Relaxed structures from a DFT study of Zr on Hf's site next to a vacancy of O in HfO2 (Pca21); on the O site with 4 Hf at a mean 2.18 Å

They can include metastable forms, forms that only their symmetry keeps from distorting, and reference structures, such as a clean host or a free molecule. Many lattices were held, and may come from another functional. Learned potentials proposed many of the starting structures, and made any amorphous part.

A supercell with the defect (47 Hf, 95 O and 1 Zr atoms, charge -1, net moment 1 μB), relaxed in HSE06:
143
Lattice="-5.2461 -10.0602 5.0588 -5.2461 5.0301 -10.1176 5.2461 -5.0301 -10.1176" pbc="T T T"
Hf -0.21 -1.168 -17.722
O -1.406 -4.832 -16.448
O -1.404 0.196 -16.435
O -0.697 -2.16 -15.853
Hf -2.445 -6.19 -15.185
Hf 0.179 -3.848 -15.162
Hf -2.443 -1.165 -15.16
Zr -4.962 -8.938 -15.068
O -3.844 -5.231 -13.912
O -1.215 -4.826 -13.909
O -3.838 -0.184 -13.906
O -1.21 0.195 -13.91
O -1.91 -7.195 -13.392
O -4.541 -2.863 -13.359
O -4.529 -7.923 -13.285
O 0.702 -2.864 -13.347
O -1.928 -2.16 -13.345
Hf -2.779 -8.915 -12.698
Hf -5.424 -6.205 -12.632
Hf -0.183 -6.206 -12.643
Hf -2.8 -3.86 -12.641
Hf 2.457 -3.863 -12.632
Hf -0.175 -1.17 -12.648
Hf -2.802 1.188 -12.625
O -4.011 -10.26 -11.455
O -1.384 -9.876 -11.375
O -4.036 -5.217 -11.38
O 1.2 -5.216 -11.381
O 3.818 -4.89 -11.408
O -1.417 -4.847 -11.383
O -4.03 -0.191 -11.379
O -1.406 0.191 -11.382
O -3.329 -7.898 -10.802
O -5.952 -7.196 -10.82
O -0.707 -7.201 -10.832
O -3.325 -2.864 -10.829
O 1.917 -2.871 -10.824
O -5.946 -2.174 -10.843
O -0.704 -2.165 -10.831
O -3.33 2.17 -10.815
Hf -2.435 -11.232 -10.124
Hf -5.055 -8.893 -10.138
Hf 0.168 -8.897 -10.11
Hf -2.457 -6.22 -10.11
Hf 2.788 -6.198 -10.12
Hf -5.074 -3.858 -10.107
Hf 0.166 -3.858 -10.114
Hf -2.449 -1.17 -10.114
Hf -5.063 1.184 -10.109
O -3.839 -10.252 -8.884
O -3.838 -5.22 -8.851
O 1.388 -5.225 -8.854
O -6.455 -4.85 -8.852
O -1.22 -4.84 -8.851
O -6.458 0.185 -8.857
O -1.219 0.202 -8.858
O -1.211 -9.885 -8.842
O 3.979 -4.842 -8.832
O -3.835 -0.19 -8.849
O -1.92 -12.233 -8.301
O -4.55 -7.898 -8.295
O 0.696 -7.889 -8.304
O -7.171 -7.194 -8.293
O -1.92 -7.198 -8.295
O 3.314 -7.211 -8.316
O -4.534 -2.857 -8.305
O 0.704 -2.86 -8.304
O -7.14 -2.179 -8.334
O -1.915 -2.166 -8.308
O -4.55 2.164 -8.292
Hf -2.799 -8.896 -7.592
Hf 2.439 -8.887 -7.586
Hf -5.429 -6.213 -7.564
Hf -0.175 -6.2 -7.583
Hf -2.797 -3.858 -7.587
Hf 2.442 -3.862 -7.587
Hf -8.041 -3.84 -7.587
Hf -5.413 -1.165 -7.587
Hf -0.174 -1.167 -7.592
Hf -2.802 1.186 -7.578
Hf -0.171 -11.266 -7.543
O -4.031 -10.248 -6.34
O 1.205 -10.203 -6.329
O -1.416 -9.854 -6.318
O -9.243 -5.259 -6.29
O -4.029 -5.214 -6.324
O 1.215 -5.211 -6.322
O -6.649 -4.807 -6.315
O -1.409 -4.837 -6.324
O -4.028 -0.184 -6.322
O -1.405 0.186 -6.333
O -8.579 -2.752 -5.904
O -0.707 -12.205 -5.76
O -3.33 -7.886 -5.78
O 1.919 -7.875 -5.769
O -5.958 -7.18 -5.755
O -0.703 -7.19 -5.77
O -3.327 -2.86 -5.776
O 1.921 -2.862 -5.763
O -5.935 -2.155 -5.777
O -0.703 -2.168 -5.782
O -3.318 2.159 -5.755
Hf -2.428 -11.249 -5.056
Hf -5.076 -8.878 -5.066
Hf 0.168 -8.879 -5.053
Hf -2.45 -6.2 -5.056
Hf -5.075 -3.851 -5.058
Hf -2.447 -1.17 -5.057
Hf -7.74 -6.135 -5.015
Hf 0.176 -3.849 -5.047
O -3.843 -10.248 -3.803
O -1.215 -9.87 -3.789
O -3.833 -5.215 -3.795
O -6.446 -4.856 -3.78
O -1.213 -4.846 -3.797
O -3.835 -0.192 -3.79
O -1.212 0.186 -3.805
O -1.919 -7.203 -3.251
O -1.913 -2.177 -3.261
O -1.919 -12.222 -3.226
O -4.549 -7.895 -3.249
O -7.204 -7.159 -3.201
O -4.54 -2.86 -3.246
O 0.7 -2.86 -3.237
Hf -2.797 -8.894 -2.533
Hf -5.414 -6.209 -2.518
Hf -0.173 -6.202 -2.524
Hf -2.796 -3.854 -2.523
Hf -0.182 -1.165 -2.509
O -4.026 -10.255 -1.267
O -1.408 -9.874 -1.265
O -4.025 -5.224 -1.266
O -1.407 -4.848 -1.271
O -3.323 -7.894 -0.729
O -5.946 -7.211 -0.72
O -3.338 -2.862 -0.725
O -0.723 -2.19 -0.726
Hf -2.448 -11.236 0.013
Hf -5.068 -8.893 0
Hf -2.446 -6.204 0.001
O -3.841 -10.251 1.275
O -3.828 -5.219 1.262
O -4.54 -7.889 1.776
